{"formula": "triclinic HgGa₂Se₃Te", "sg": "No. 1", "xc": "CAM-B3LYP", "calculated widest gap near the Fermi level [eV]": 3.971, "calculated gap between filled and empty levels [eV]": 3.971}
{"formula": "(112̄0)-oriented trigonal SrLaIr₂Ga₂ surface", "sg": "No. 164", "case": "4.3 Å thick layer", "xc": "SevenNet-0 (machine-learned potential)", "surface energy [J/m2]": 0.85}